{"formula": "interstitial H in a heterostructure of amorphous Ta2O5 between TiN(001) electrodes carrying 5.2 extra O per square nanometre", "case": "2.4 Å from the outermost atomic plane of the electrode at interface 1, 8.6×10¹³ cm⁻²", "xc": "HSE06 hybrid DFT", "remark": "one site in one model; only its sign was checked against measurements", "shift of the electron barrier (positive if the effective work function rises) [eV]": -0.13}
{"formula": "aqueous conversion of [Ca(OH)(H2O)6]⁺ (capped trigonal prismatic, singlet) to [Ca(OH)(H2O)5]⁺ (octahedral, singlet)", "case": "water gained or lost referenced to the liquid", "xc": "r2SCAN-D4/SMD//B3LYP-D4 with no outer waters", "remark": "not checked against measurements", "standard Gibbs energy change at 25 °C [kJ/mol]": -0.3}